Calculated properties

Compound & Symmetry & System & Theory & Remark & Result \\
\hline
HfO2 & Pca21 & C on O's site next to N on O's site, in its lowest form at each charge & DD-r2SCAN & not checked against measurements & relaxation volume (charge +1, Fermi level at the valence band top) 4.8 Å³; relaxation volume (charge +1, Fermi level at the conduction band bottom) 6.7 Å³; slope of the formation energy with tensile biaxial strain in the (001) plane (charge +1, Fermi level at the valence band top) -309 meV/%; slope of the formation energy with tensile strain under uniaxial stress along [100] (charge +1, Fermi level at the valence band top) -143 meV/% \\
cubic Sc2O3 & Ia-3 & interstitial S, in the lowest form on its migration path & HSE06 & a rival form or path lies close; not checked against measurements & relaxation volume (charge +2, Fermi level at the valence band top) 15.8 Å³; relaxation volume (charge +2, Fermi level at the conduction band bottom) 18.4 Å³ \\
ZB indium phosphide & - & substitutional Tc impurity at the In site (TcIn), ground-state structure at each charge state q & HSE06 & - & relaxation volume (charge +2, Fermi level at the valence band top) -7.6 Å³; relaxation volume (charge +2, Fermi level at the conduction band bottom) 20.8 Å³; slope of the formation energy with tensile biaxial strain in the (001) plane (charge +2, Fermi level at the valence band top) 30 meV/%; slope of the formation energy with tensile strain under uniaxial stress along [110] (charge +2, Fermi level at the valence band top) 15 meV/% \\
α-quartz silica & No. 154 & Mg-Sn pair (MgSi–SnSi), ground-state structure at each charge state q & DD-r2SCAN & not checked against measurements & relaxation volume (charge -2, Fermi level at the valence band top) 26.8 Å³; relaxation volume (charge -2, Fermi level at the conduction band bottom) -14.6 Å³; slope of the formation energy with tensile biaxial strain in the (001) plane (charge -2, Fermi level at the valence band top) -140 meV/%; slope of the formation energy with tensile strain under uniaxial stress along [100] (charge -2, Fermi level at the valence band top, minimum over orientations) -96 meV/%; slope of the formation energy with tensile strain under uniaxial stress along [100] (charge -2, Fermi level at the valence band top, maximum over orientations) -40 meV/% \\
zinc blende gallium arsenide & - & Cu-Si pair (CuGa–SiAs), ground-state structure at each charge state q & HSE06 & the pair may not be bound; an unsure charge correction & relaxation volume (charge -3, Fermi level at the valence band top) -1.2 Å³; relaxation volume (charge -3, Fermi level at the conduction band bottom) -57.4 Å³ \\
4H-SiC & P63mc & Be on Si's site next to Be on Si's site, in its lowest form at each charge & HSEsol & the pair may not be bound; not checked against measurements & relaxation volume (charge -2, Fermi level at the valence band top) -0.7 Å³; relaxation volume (charge -2, Fermi level at the conduction band bottom) -1.5 Å³; slope of the formation energy with tensile biaxial strain in the (001) plane (charge -2, Fermi level at the valence band top) 128 meV/%; slope of the formation energy with tensile strain under uniaxial stress along [100] (charge -2, Fermi level at the valence band top, minimum over orientations) 11 meV/%; slope of the formation energy with tensile strain under uniaxial stress along [100] (charge -2, Fermi level at the valence band top, maximum over orientations) 116 meV/% \\
α-quartz germanium dioxide & - & N-P pair (NO–PGe), ground-state structure at each charge state q & HSE06 & not checked against measurements & relaxation volume (charge 0) -9.3 Å³; slope of the formation energy with tensile biaxial strain in the (001) plane (charge 0) 22 meV/%; slope of the formation energy with tensile strain under uniaxial stress along [100] (charge 0, minimum over orientations) -4 meV/%; slope of the formation energy with tensile strain under uniaxial stress along [100] (charge 0, maximum over orientations) 21 meV/% \\
alpha-alumina & - & Ca-Cl pair (CaAl–ClO), ground-state structure at each charge state q & r2SCAN & not checked against measurements & relaxation volume (charge 0) 22.4 Å³; slope of the formation energy with tensile biaxial strain in the (001) plane (charge 0) -666 meV/%; slope of the formation energy with tensile strain under uniaxial stress along [100] (charge 0, minimum over orientations) -253 meV/%; slope of the formation energy with tensile strain under uniaxial stress along [100] (charge 0, maximum over orientations) -209 meV/% \\
zinc-blende AlAs & F-43m & interstitial In, in the lowest form on its migration path & HSE06 & a rival form or path lies close; not checked against measurements & relaxation volume (charge +3, Fermi level at the valence band top) 25.5 Å³; relaxation volume (charge +3, Fermi level at the conduction band bottom) 15.2 Å³ \\
baddeleyite (zirconia) & - & La-Ti pair (LaZr–TiZr), ground-state structure at each charge state q & HSE06 & not checked against measurements & relaxation volume (charge -2, Fermi level at the valence band top) 12.1 Å³; relaxation volume (charge -2, Fermi level at the conduction band bottom) 13.2 Å³ \\
wurtzite aluminum nitride & No. 186 & C-C pair (CN–CN), ground-state structure at each charge state q & r2SCAN & not checked against measurements & relaxation volume (charge -1, Fermi level at the valence band top) 7.7 Å³; relaxation volume (charge -1, Fermi level at the conduction band bottom) 0.9 Å³; slope of the formation energy with tensile biaxial strain in the (001) plane (charge -1, Fermi level at the valence band top) -313 meV/%; slope of the formation energy with tensile strain under uniaxial stress along [100] (charge -1, Fermi level at the valence band top, minimum over orientations) -119 meV/%; slope of the formation energy with tensile strain under uniaxial stress along [100] (charge -1, Fermi level at the valence band top, maximum over orientations) -108 meV/% \\
diamond cubic silicon & No. 227 & In-Ni pair (In$_{\mathrm{Si}}$–Ni$_{\mathrm{i}}$), ground-state structure at each charge state q & HSE06 & - & relaxation volume (charge +1, Fermi level at the valence band top) 17.3 Å³; relaxation volume (charge +1, Fermi level at the conduction band bottom) 14.5 Å³; slope of the formation energy with tensile biaxial strain in the (001) plane (charge +1, Fermi level at the valence band top, minimum over orientations) -175 meV/%; slope of the formation energy with tensile biaxial strain in the (001) plane (charge +1, Fermi level at the valence band top, maximum over orientations) -49 meV/%; slope of the formation energy with tensile strain under uniaxial stress along [110] (charge +1, Fermi level at the valence band top, minimum over orientations) -108 meV/%; slope of the formation energy with tensile strain under uniaxial stress along [110] (charge +1, Fermi level at the valence band top, maximum over orientations) 62 meV/% \\